First-principles data

According to PBEsol ΔSCF on r²SCAN+rVV10 geometries, a C atom (in C2H5; bonded to 3 H and C) of reacted AlEt3 (split into C4H10AlCl (with Cl from the slab, with no bond to the surface) and C2H5 (on Si)) on (2×1)-reconstructed Si0.5Ge0.5(100) with each dimer atom capped by a single Cl (adsorbate coverage of 0.82 per nm²) (remark: its lab check passed, but had no case like this; one random arrangement of the alloy; other products may be lower) has a C 1s core-level binding energy (CLBE, from the surface's pre-adsorption vacuum level, aligned to one measured peak) of 289.65 eV. At the HSE06 ΔSCF on r²SCAN+rVV10 geometries level, a C atom (in C6H18N3O3Zr; bonded to 2 H, N and O) of the adsorbed product of the step O-Zr(NMe2)3* + O3 → O-Zr(NMe2)2(NMeCH2-OOOH)* (earlier: Zr(NMe2)4 binds at O-H and loses NMe2 as HNMe2) on low-cristobalite SiO2 (101) facet terminated by single silanols at 4.9/nm² (adsorbate coverage of 0.61 per nm²) (remark: its lab check passed, but had no case like this; the product may have lower forms) shows a C 1s core-level binding energy (CLBE, from the surface's pre-adsorption vacuum level, aligned to one measured peak) of 292.78 eV. At the HSE06 ΔSCF on r²SCAN+rVV10 geometries level, a C atom (in C7H11NZr; bonded to H, 2 C and Zr; one of 5 alike) of the adsorbed product of the step O-H* + O-Zr(C5H5)(NMe2)2* → (O)2Zr(C5H5)(NMe2)* + HNMe2 (earlier: ZrCp(NMe2)3 binds at O-H and loses NMe2 as HNMe2) on hydroxylated m-HfO2(-111) with terminal and bridging OH coverages of 2.3 and 2.3 nm⁻² (adsorbate coverage of 0.76 per nm²) (remark: its lab check passed, but had no case like this; the product may have lower forms) shows a C 1s core-level binding energy (CLBE, from the surface's pre-adsorption vacuum level, aligned to one measured peak) of 289.49 eV. At the PBEsol ΔSCF on r²SCAN+rVV10 geometries level, a C atom (bonded to H and 2 C; one of 3 alike) of intact adsorbed pyridine on fluorinated wurtzite ZnO(10-10), with 11.9 F per nm² (coverage 0.75 per nm²) (remark: its lab check passed, but had no case like this; the surface is metastable, as it has a lower form; a bond of the surface opens) shows a C 1s core-level binding energy (CLBE, from the surface's pre-adsorption vacuum level, aligned to one measured peak) of 291.71 eV. At the HSE06 ΔSCF on r²SCAN+rVV10 geometries level, a C atom (bonded to 3 H and N) of intact adsorbed HNEtMe on bare α-Al2O3 (0001) substrate (adsorbate coverage of 0.73 per nm²) shows a C 1s core-level binding energy (CLBE, from the surface's pre-adsorption vacuum level, aligned to one measured peak) of 291.54 eV. At the r²SCAN ΔSCF on r²SCAN+rVV10 geometries level, a C atom (in C3H7O; bonded to 3 H and C; C-C 1.52 Å) of reacted iPrOH (split into C3H7O (on Si) and H (on N)) on bare (0001) face of beta-Si3N4 (adsorbate coverage of 0.67 per nm²) (remark: its lab check passed, but had no case like this; the surface is metastable, as it has a lower form; other products may be lower) shows a C 1s core-level binding energy (CLBE, from the surface's pre-adsorption vacuum level, aligned to one measured peak) of 290.07 eV. According to RPBE ΔSCF on r²SCAN+rVV10 geometries, a C atom (bonded to O and 2 C; one of 3 alike) of intact adsorbed Ir(acac)3 on clean Ir(111) (adsorbate coverage of 0.63 per nm²) (remark: its lab check passed, but had no case like this; a charge-transfer final state, so the main line may lie higher) has a C 1s BE (vs. E_F, one-point calibration to experiment) of 285.95 eV. At the PBEsol ΔSCF on r²SCAN+rVV10 geometries level, a C atom (bonded to 3 H and C; 3.1 Å above the adsorbate-free surface's top heavy atom) of intact adsorbed AlEt3 on clean Ge(100)-p(2×2) with buckled dimers (adsorbate coverage of 0.78 per nm²) (remark: its lab check passed, but had no case like this; at best metastable, as a reacted form is lower) shows a C 1s core-level binding energy (CLBE, from the surface's pre-adsorption vacuum level, aligned to one measured peak) of 288.85 eV. According to RPBE ΔSCF on r²SCAN+rVV10 geometries, a C atom (in CO; bonded to O, and to 3 Cu of the surface) of the adsorbed product of the step CCTBA → CO* + C11H10Co2O5* (CCTBA dissociates at its Co-C bond) on bare Cu(111) (coverage 1.14 per nm²) (remark: its lab check passed, but had no case like this; the product may have lower forms) has a C 1s BE (vs. E_F, one-point calibration to experiment) of 285.52 eV. According to HSE06 ΔSCF on r²SCAN+rVV10 geometries, a C atom (bonded to 3 H and C; one of 2 alike) of intact adsorbed Ru(EtCp)2 on hydroxylated m-ZrO2(-111) at a bridging OH coverage of 4.5 nm⁻² (adsorbate coverage of 0.75 per nm²) (remark: its lab check passed, but had no case like this) has a C 1s core-level binding energy (CLBE, from the surface's pre-adsorption vacuum level, aligned to one measured peak) of 289.90 eV. At the r²SCAN ΔSCF on r²SCAN+rVV10 geometries level, a C atom (in CH3; bonded to 3 H, and to 3 W of the surface; one of 3 alike) of the adsorbed product of the step AlMe* → Al* + Me* (earlier: AlMe3 monomer dissociates at its bond to Me, then the fragment gives Me to the face) on bare W(110) (coverage 0.88 per nm²) (remark: its lab check passed, but had no case like this; the product may have lower forms) shows a C 1s BE (vs. E_F, one-point calibration to experiment) of 284.43 eV.